Calculated properties

Compound; Symmetry; Case; Method; Coherence fraction κ_C/(κ_P + κ_C) at 300 K from r2SCAN BTE calculations with one element's mass modified [%]; Four-phonon contribution to the total scattering rate of heat-carrying phonons at 300 K with one element's mass modified (BTE, r2SCAN) [%]; Phonon MFP at 50% κ_L accumulation at 300 K from the r2SCAN BTE with the atomic mass of one element modified [nm]; r2SCAN phonon thermal conductivity in the a direction at 300 K from Boltzmann transport theory with one element's mass artificially altered [W/m·K]; κ_L along b at 300 K (r2SCAN, phonon BTE, modified mass for one element) [W/m·K]; Phonon thermal conductivity in the c direction at 300 K from the BTE with r2SCAN force constants and one element assigned a different mass [W/m·K]
ordered Mg0.5Cd0.5Te0.25Se0.75; No. 5; temperature: 300, mass of: Mg, mass: 112.4; Boltzmann equation in r2SCAN, with Mg's mass set to 112.4; 2.00; 16.0; 155.1; 5.84; 5.82; 5.54